Simulation summary

According to r2SCAN meta-GGA, As2 Fe1 Ru1 Sr1 [I$\bar{4}$m2] has a mean spins with what they induce (Fe) of 2.62 μB.
According to r2SCAN meta-GGA, Fe1 Mg3 O4 [Fmmm] has a mean spins with what they induce (Fe) of 3.9 μB.
At the r2SCAN+rVV10 level, Tl3GdP2S8 [P21] shows a mean spins with what they induce (Gd) of 7 μB.
At the r2SCAN+U level, Ca2 Mn1 O6 Ti1 [P2$_{1}$/c] shows a mean spins with what they induce (Mn) of 3 μB.
According to r2SCAN+U, ZnMnSn2O6 [R3] has a mean spins with what they induce (Mn) of 5 μB.
According to r2SCAN meta-GGA, Pb4Gd3BiO14 [R-3m] has a mean spins with what they induce (Gd) of 7 μB.
According to r2SCAN+U, O9 Sr3 Ti2 V1 [C2/m] has a mean spins with what they induce (V) of 1 μB.
At the r2SCAN meta-GGA level, Cr1 Cs2 H6 Li1 [P$\bar{3}$m1] shows a mean spins with what they induce (Cr) of 3 μB.
According to r2SCAN meta-GGA, iron thiogallate [I$\bar{4}$2m] has a mean spins with what they induce (Fe) of 4 μB.
According to r2SCAN+U, Ca2 Cr1 O6 W1 [P$\bar{1}$] has a mean spins with what they induce (Cr) of 3 μB and a mean spins with what they induce (W) of 1 μB.
According to r2SCAN+U+rVV10, Tl3TiBr6 [P21/c] has a mean spins with what they induce (Ti) of 1 μB.
At the r2SCAN meta-GGA level, Na3Ca2RuO6 [C2/m] shows a mean spins with what they induce (Ru) of 3 μB.
According to r2SCAN+U, O12 Sr4 Ti3 V1 [I4/mmm] has a mean spins with what they induce (V) of 1 μB.
According to r2SCAN+U+rVV10, Br8 Cu1 Fe2 Rb1 [C2/m] has a mean spins with what they induce (Fe) of 5 μB.
At the r2SCAN meta-GGA level, Co1 Cu1 O3 [R$\bar{3}$] shows a mean spins with what they induce (Cu) of 1.73 μB.
According to r2SCAN meta-GGA, Co1 Ni2 O6 Sb1 [P1] has a mean spins with what they induce (Co) of 3.72 μB.
According to r2SCAN+U, argentojarosite (AgFe$_{3}$(SO$_{4}$)$_{2}$(OH)$_{6}$) has a mean spins with what they induce (Fe) of 5 μB.
According to r2SCAN meta-GGA, ScZrMnSi2 [C2/m] has a mean spins with what they induce (Mn) of 2.85 μB.
According to r2SCAN+U, O5 P1 Pb1 V1 [P$\bar{1}$] has a mean spins with what they induce (V) of 2 μB.
According to r2SCAN meta-GGA, Zn2AlCr3Se8 [R-3m] has a mean spins with what they induce (Cr) of 3 μB.
According to r2SCAN+U, Bi1 Ca2 Cr1 O6 [Cmc2$_{1}$] has a mean spins with what they induce (Cr) of 1 μB.
According to r2SCAN+U+rVV10, CsMgMoCl6 [P312] has a mean spins with what they induce (Mo) of 3 μB.
At the r2SCAN meta-GGA level, I5 Mn1 Na2 [Cm] shows a mean spins with what they induce (Mn) of 4 μB.
According to r2SCAN+U+rVV10, Br5 Mn1 Rb3 [I4/mcm] has a mean spins with what they induce (Mn) of 5 μB.